Simulation summary

Formula, Space group, System, Functional, Remark, Result
Si2N2O, Cmc21, +3% biaxial strain in the (100) plane, WC, -, hole mass (harmonic mean over directions) 2.012 m_e
hexagonal close-packed zinc, -, "+2% uniaxial deformation along [0001], cell otherwise fixed", DFT (PBE), -, lowest optical phonon at the zone centre (negative if imaginary) 62.61 cm⁻¹
HgCdAsBr, #160, -, DFT (PBE), -, formation energy -0.3 eV/atom
BeAu, #198, -, DFT-LDA, -, density of states within about 0.2 eV of the Fermi level 0.227 states/eV per atom
Heusler Ru2MnSi, -, -, SevenNet-l3i5 (machine-learned potential), not the ground state, lowest optical phonon at the zone centre (negative if imaginary) 158.1 cm⁻¹
β-quartz silica, -, -1.5% isotropic strain within the (10-10) plane, non-SCC DFTB (tight binding), -, "energy relative to the unstrained cell 3.979 meV/atom; mean in-plane stress, positive in tension -3.278 GPa"
AlGaBN3, #156, at 10 GPa, DFT (PBEsol), -, electron effective mass 0.40 m_e
HfSiC2, #186, "(10-10) biaxial strain, ε∥ = +1.5%, ε⊥ = 0", PBE+SOC, -, "energy relative to the unstrained cell 7.030 meV/atom; mean in-plane stress, positive in tension 5.479 GPa"
PtSSe, -, sheet, GFN1-xTB (tight binding), -, theoretical smallest direct gap 1.375 eV
MgBaC2O6, #166, geometry optimized from trigonal R32, DFT (PBE), -, energy relative to the R-3m structure 0.00 meV/atom
SnSi5, I-4m2, -, LAK, doubtful: it includes the strain energy of another functional's geometry, formation energy 0.1 eV/atom
AlCoK2F7, #74, -, DFT (r2SCAN), -, largest spin moment on one atom 2.780 μB
V3W2C5, #119, -, DFT (r2SCAN), -, theoretical band gap 0.0 eV
elpasolite AlNaRb2F6, #225, -, WC, -, theoretical band gap 7.0 eV
FeCo2CSn, #123, -0.75% isotropic strain within the (001) plane, PET-OMat-S (machine-learned potential), -, volume 11 Å³/atom
InScN2, P3m1, -, SevenNet-l3i5 (machine-learned potential), -, formation energy -0.8 eV/atom